HSE06 run on ordered NaMg₀.₅Zn₀.₅Sb₀.₅As₀.₅ (space group Pmm2) finished: largest normal-mode wavenumber at the simulation cell's Brillouin-zone center = 268.6 cm⁻¹
r2SCAN run on Ba₄PBr₅ (space group Immm) finished: largest normal-mode wavenumber at the simulation cell's Brillouin-zone center = 205.3 cm⁻¹
r2SCAN run on AuRb₃CsI₂Cl (space group Pm) finished: largest normal-mode wavenumber at the simulation cell's Brillouin-zone center = 107.3 cm⁻¹, enthalpy of mixing ΔH_mix from the P2/m end members Rb₄AuI₂Cl and Cs₄AuI₂Cl = 2.717 meV per atom
HSE06 run on BaBiO2I (space group Cmcm) finished: largest normal-mode wavenumber at the simulation cell's Brillouin-zone center = 542.4 cm⁻¹
PBEsol run on β-cristobalite silica (space group I4̄2d) finished: largest normal-mode wavenumber at the simulation cell's Brillouin-zone center = 1110 cm⁻¹
PET-OMat-S (machine-learned potential) run on GaPt₅ (space group P1̄) finished: largest normal-mode wavenumber at the simulation cell's Brillouin-zone center = 179.0 cm⁻¹
PBEsol run on Sr2SnO4 (space group Pbam) finished: largest normal-mode wavenumber at the simulation cell's Brillouin-zone center = 582.5 cm⁻¹
r2SCAN run on NaLiCl2 (space group Amm2) finished: largest normal-mode wavenumber at the simulation cell's Brillouin-zone center = 290.8 cm⁻¹
PBEsol run on GePb₂SiC₃Sn (space group P1) finished: largest normal-mode wavenumber at the simulation cell's Brillouin-zone center = 718.6 cm⁻¹, enthalpy of mixing ΔH_mix from the Cm end members GeSi₃C₃Sn and GePb₃C₃Sn = -7.456 meV per atom
SevenNet-0 (machine-learned potential) run on MgRh2In (space group R-3m) finished: largest normal-mode wavenumber at the simulation cell's Brillouin-zone center = 277.8 cm⁻¹
PET-MAD-S 1.6 (machine-learned potential) run on ordered Mg₀.₇₅Zn₀.₂₅Te (space group Pmm2) finished: largest normal-mode wavenumber at the simulation cell's Brillouin-zone center = 284.0 cm⁻¹
HSE06 run on ZnSr₂AsSb (space group P2₁/m) finished: largest normal-mode wavenumber at the simulation cell's Brillouin-zone center = 261.0 cm⁻¹
MACE-MPA-0 (machine-learned potential) run on Ga₃Ta (space group Fmmm) finished: largest normal-mode wavenumber at the simulation cell's Brillouin-zone center = 230.9 cm⁻¹
r2SCAN run on rubidium hexachlorotellurate (space group I4/m) finished: largest normal-mode wavenumber at the simulation cell's Brillouin-zone center = 289.2 cm⁻¹
PET-OMat-S (machine-learned potential) run on rock-salt ScP (space group Fm-3m) finished: largest normal-mode wavenumber at the simulation cell's Brillouin-zone center = 309.8 cm⁻¹
PET-OMat-S+D3(BJ) (machine-learned potential) run on fluorite-type BaBr2 (space group Fm-3m) finished: largest normal-mode wavenumber at the simulation cell's Brillouin-zone center = 120.8 cm⁻¹
HSE06 run on Ba2LiAgP2 (space group C2/m) finished: largest normal-mode wavenumber at the simulation cell's Brillouin-zone center = 366.6 cm⁻¹, enthalpy of mixing ΔH_mix from the P63/mmc end members BaAgP and BaLiP = -0.037 meV per atom
MACE-MPA-0 (machine-learned potential) run on ordered RbVBr₂.₅Cl₀.₅ (space group Amm2) (remark: not the ground state) finished: largest normal-mode wavenumber at the simulation cell's Brillouin-zone center = 252.0 cm⁻¹, enthalpy of mixing ΔH_mix from the P63/mmc end members RbVBr₃ and RbVCl₃ = 1.372 meV per atom
PBEsol run on MoKCs₂F₆ (space group Fm3̄m) finished: largest normal-mode wavenumber at the simulation cell's Brillouin-zone center = 524.3 cm⁻¹
HSE06 run on ordered Cd₀.₅Hg₀.₂₅Zn₀.₂₅Te₀.₇₅S₀.₂₅ (space group Pmm2) finished: largest normal-mode wavenumber at the simulation cell's Brillouin-zone center = 253.9 cm⁻¹
rVV10 run on HgCd₅S₆ (space group P1) finished: largest normal-mode wavenumber at the simulation cell's Brillouin-zone center = 301.7 cm⁻¹, enthalpy of mixing ΔH_mix from the P3221 end members HgS and CdS = 4.784 meV per atom
vdW-DF3-opt2 run on hafnium oxide (space group Pa3̄), constrained to the PtO₂ lattice finished: largest normal-mode wavenumber at the simulation cell's Brillouin-zone center = 812.5 cm⁻¹
r2SCAN run on AgCuGeSeTe₂ (space group P2₁) finished: largest normal-mode wavenumber at the simulation cell's Brillouin-zone center = 232.0 cm⁻¹, enthalpy of mixing ΔH_mix from the Cmc21 end members Ag₂GeSeTe₂ and Cu₂GeSeTe₂ = -0.577 meV per atom
r2SCAN run on Ra₂Rb₂S₃ (space group C2/m) finished: largest normal-mode wavenumber at the simulation cell's Brillouin-zone center = 209.7 cm⁻¹
rev-vdW-DF2 run on Rb2KIrBr6 (space group Fm-3m) finished: largest normal-mode wavenumber at the simulation cell's Brillouin-zone center = 229.1 cm⁻¹, Poisson's ratio (Voigt–Reuss–Hill average) = 0.306, aggregate compressional wave velocity VP = 2.685 km/s, shear sound speed (polycrystalline) = 1.419 km/s, Debye temperature from elastic constants = 145.8 K
r2SCAN run on Ba2BiSbO6 (space group R-3) finished: largest normal-mode wavenumber at the simulation cell's Brillouin-zone center = 684.5 cm⁻¹
r2SCAN run on ordered Sr₀.₇₅Ca₀.₂₅F₂ (space group Pm3̄m) finished: largest normal-mode wavenumber at the simulation cell's Brillouin-zone center = 370.1 cm⁻¹, enthalpy of mixing ΔH_mix from the Fm3̄m end members CaF₂ and SrF₂ = 11.41 meV per atom
PET-OMat-S (machine-learned potential) run on AlCr₂B₂ (space group Cmmm) finished: largest normal-mode wavenumber at the simulation cell's Brillouin-zone center = 883.5 cm⁻¹
r2SCAN run on PdTlRbF₃Br (space group Pm) finished: largest normal-mode wavenumber at the simulation cell's Brillouin-zone center = 500.3 cm⁻¹, enthalpy of mixing ΔH_mix from the Amm2 end members Rb₂PdF₃Br and Tl₂PdF₃Br = -0.253 meV per atom
PET-OMAD-S (machine-learned potential) run on Pt2CuAl3 (space group P4/mmm) finished: largest normal-mode wavenumber at the simulation cell's Brillouin-zone center = 348.8 cm⁻¹
r2SCAN run on Pb₅SnTe₆ (space group P3̄1m) finished: largest normal-mode wavenumber at the simulation cell's Brillouin-zone center = 108.3 cm⁻¹, enthalpy of mixing ΔH_mix from the P63/mmc end members PbTe and SnTe = 2.130 meV per atom
HSE06 run on CuAgBi2O4 (space group C2/m) finished: largest normal-mode wavenumber at the simulation cell's Brillouin-zone center = 645.1 cm⁻¹, enthalpy of mixing ΔH_mix from the C2/m end members CuBiO₂ and AgBiO₂ = 0.537 meV per atom